Computed values

According to PBEsol, tetragonal Sr2Hf2O5Te in I422 (at 6 GPa) has a hole mass (harmonic mean over directions) of 0.327 m_e.

At the LAK level, brizziite (NaSbO3) (remark: doubtful) shows a hole mass (harmonic mean over directions) of 4.174 m_e.

At the PBE level, BaCaTi2O6 in P4mm (remark: doubtful) shows a hole mass (harmonic mean over directions) of 1.398 m_e, a Poisson's ratio (Hill average) of 0.250 and a longitudinal speed of sound in a polycrystal of 5.225 km/s.

According to LDA, trigonal MgHg2S3 in P3m1 has a hole mass (harmonic mean over directions) of 0.143 m_e, a shear modulus (Hill average) of 15.29 GPa, a Young's modulus (Hill average) of 42.47 GPa, an elastic constant C11 of 91.58 GPa, an elastic constant C12 of 55.06 GPa and an elastic constant C13 of 47.20 GPa.

At the r²SCAN level, cubic Cs4CdPb3Br12 in Im-3m (-1.2% biaxial strain in the (001) plane) (remark: doubtful) shows a hole mass (harmonic mean over directions) of 0.311 m_e.

At the PBEsol level, orthorhombic Cd2ZnS2Se in Imm2 (+3% uniaxial strain along [100], other dimensions held) shows a hole mass (harmonic mean over directions) of 0.323 m_e, an energy relative to the unstrained cell of 5.564 meV/atom and a uniaxial stress, positive in tension of 2.715 GPa.

According to PBE, trigonal Rb2ZrWCl6 in P-3m1 has a hole mass (harmonic mean over directions) of 1.075 m_e.

According to PBE, orthorhombic LaTaO4 (+3.6% shear strain between [100] and [010]) (remark: doubtful) has a hole mass (harmonic mean over directions) of 2.857 m_e.

According to r²SCAN, a nanosheet of SnSe2 has a hole mass (harmonic mean over directions) of 0.370 m_e.

At the PBE level, AlScN2 in P4/mmm shows a hole mass (harmonic mean over directions) of 0.296 m_e.

At the PBE level, Pb4Zn2SeTe5 in Pm (+1% uniaxial strain along [100]) (remark: doubtful) shows a hole mass (harmonic mean over directions) of 0.363 m_e.

At the PBEsol level, spinel MgRh2O4 in Fd-3m (+1% biaxial strain in the (111) plane) (remark: doubtful) shows a hole mass (harmonic mean over directions) of 2.909 m_e.